Pb6SrBa (Fm-3m, No. 225) | r2SCAN | volume per atom: 32 A^3/atom
P63mc PbI2(0001) [4H polytype] on F-43m CdTe(111)B | r2SCAN+rVV10 | interfacial work of separation: 0.267 J m⁻² | shortest distance across the interface: 3.41 angstrom | interfacial dipole energy: -0.461 eV
hexagonal Li3As(0001)/hexagonal Si3N4(0001) stack, coincidence cell 2 | r2SCAN+rVV10 with HSE06 band edges | band offset VBM(film) − VBM(substrate): 0.735 eV | band offset CBM(film) − CBM(substrate): -3.97 eV
vertical WS2/MoS2 heterostructure of monolayers | HSE06 with r2SCAN's spin-orbit shift | calculated band gap of the bottom layer: 2.07 eV | calculated band gap of the top layer: 2.04 eV
half-Heusler PtScSb (F-43m, No. 216) | DD-RSH-CAM with spin-orbit coupling | calculated electronic band gap: 0.6 eV
rhombohedral CaGa2As2(10-14)/rhombohedral Al2O3(0001) stack | r2SCAN+rVV10 with HSE06 band edges | band offset VBM(film) − VBM(substrate): 5.43 eV | band offset CBM(film) − CBM(substrate): -2.36 eV
triclinic HfZrO4(101) [baddeleyite (-101)] covered by B1 NaH(100) | r2SCAN+rVV10 | interfacial work of separation: 1.10 J m⁻² | shortest distance across the interface: 2.00 angstrom | interfacial dipole energy: -1.87 eV
orthorhombic Cu2SnTe3(101)/tetragonal BaO2(001) interface | r2SCAN+rVV10 with HSE06 band edges (remark: this method failed a lab check: a barrier's change between two metals on one substrate) | barrier height ΦBn: 2.13 eV | barrier height ΦBp: 1.72 eV
cubic CoSi(100) covered by tetragonal WSi2(001) | r2SCAN+rVV10 | interfacial work of separation: 4.18 J m⁻² | shortest distance across the interface: 2.15 angstrom | interfacial contact potential: 0.143 eV
anti-K2NiF4-type Ca4P2O(001) covered by hexagonal Mg(10-10) | r2SCAN+rVV10 (remark: this method failed a lab check: work of separation) | interfacial work of separation: 0.780 J m⁻²
vertical BiBrTe/PtSe2 heterostructure of monolayers | HSE06 with r2SCAN's spin-orbit shift | calculated band gap of the bottom layer: 1.74 eV | calculated band gap of the top layer: 1.41 eV
Ag(111)–MoN(0001) (δ-MoN structure) interface | r2SCAN+rVV10 | interfacial work of separation: 1.76 J m⁻² | work of adhesion (capped at twice the metal surface energy): 1.76 J m⁻² | θc: 65.1 degrees | interface spacing: 1.74 angstrom
I-4 Ni3P(100) on I4/mmm Sr2TiO4(001) | r2SCAN+rVV10 with HSE06 band edges (remark: this method failed a lab check: a barrier's change between two metals on one substrate) | barrier height ΦBn: 0.518 eV | barrier height ΦBp: 3.02 eV
vertical SnSe2/WSeS heterostructure of monolayers | r2SCAN+rVV10 | interface binding energy: 15.1 meV/Å^2 | interlayer separation: 3.42 angstrom | interface dipole potential step: -0.0150 eV
Pm-3m Ti3AlC(100) on Pm-3m BaZrO3(100) | r2SCAN+rVV10 | shortest distance across the interface: 2.08 angstrom | interfacial dipole energy: 1.52 eV
tetragonal Zr2Si(211) covered by hexagonal Sm(0001) | r2SCAN+rVV10 | interfacial work of separation: 2.63 J m⁻² | shortest distance across the interface: 2.82 angstrom | interfacial contact potential: -0.686 eV
P63/mmc MoTe2(0001) on Immm Na2PtO2(011) | r2SCAN+rVV10 with HSE06 band edges | band offset VBM(film) − VBM(substrate): -0.179 eV | band offset CBM(film) − CBM(substrate): -2.16 eV
hexagonal La(0001)/cubic Ba2MgWO6(111) interface | r2SCAN+rVV10 with HSE06 band edges (remark: this method failed a lab check: a barrier's change between two metals on one substrate) | barrier height ΦBn: 0.205 eV | barrier height ΦBp: 4.08 eV
P63/mmc Sr(0001) on I-43d Sc4C3(110) | r2SCAN+rVV10 | shortest distance across the interface: 2.67 angstrom
cubic ZnFe2O4(100)/cubic ZnGa2O4(100) stack | r2SCAN+rVV10 with HSE06 band edges | band offset VBM(film) − VBM(substrate): 1.12 eV | band offset CBM(film) − CBM(substrate): -0.407 eV
cubic MnSe(100)/tetragonal AlGaAs2(001) [zincblende (100)] stack | r2SCAN+rVV10 with HSE06 band edges | band offset VBM(film) − VBM(substrate): -0.277 eV | band offset CBM(film) − CBM(substrate): 0.171 eV
vertical PtTeS/PtS2 heterostructure of monolayers | r2SCAN+rVV10 with HSE06 band edges | band offset CBM(top layer) − CBM(bottom layer): -0.919 eV
interface of Hg0.125Zn0.8125Mg0.0625Te with AlxGa1−xSb (x = 0.625) on a (110) GaSb substrate | HSE06 with spin–orbit coupling | band offset VBM(first layer) − VBM(second layer): -0.454 eV | calculated band gap of the first layer: 1.62 eV | calculated band gap of the second layer: 1.26 eV
Fm-3m Au(100) on Ia-3 Mg3P2(110), fit 2 | r2SCAN+rVV10 (remark: this method failed a lab check: work of separation) | interfacial work of separation: 1.64 J m⁻²
Pnma TcP3(100) on P42/mnm MgF2(110) | r2SCAN+rVV10 | interfacial work of separation: 0.418 J m⁻² | shortest distance across the interface: 2.24 angstrom | interfacial dipole energy: -0.00497 eV
BeTe(110)–Mo interface | r2SCAN with HSE06 band edges (remark: this method failed a lab check: a barrier's change between two contacts on one III–V crystal; this method failed a lab check: a barrier's change between two nitrides or other such compounds on Si or Ge) | barrier height ΦBn: 1.45 eV | barrier height ΦBp: 0.957 eV
GaY4N3 (P63/mmc, No. 194) | r2SCAN | mass of Cu taken up in step 1 relative to initial sample mass: 13.6 %
Ni(111)–HfO2(−111) (baddeleyite structure) interface | r2SCAN+rVV10 (remark: this method failed a lab check: a work of adhesion's change between two substrates) | interfacial work of separation: 1.48 J m⁻² | work of adhesion (capped at twice the metal surface energy): 1.48 J m⁻² | θc: 114 degrees
vertical PtTeSe/PtSeTe heterostructure of monolayers | r2SCAN+rVV10 with HSE06 band edges (remark: this method failed a lab check: barrier for holes) | band offset VBM(bottom layer) − VBM(top layer): 0.555 eV
Fm-3m KCl(100) on I-42d MgGeAs2(001) | r2SCAN+rVV10 with HSE06 band edges | band offset VBM(film) − VBM(substrate): -3.91 eV | band offset CBM(film) − CBM(substrate): 1.17 eV
YCa2O3 (Immm, No. 71) | r2SCAN | net magnetization: 0.0 Bohr magnetons per atom
tetragonal SrS2(112) covered by fcc Cu(100) | r2SCAN+rVV10 | shortest distance across the interface: 2.22 angstrom | interfacial dipole energy: 1.28 eV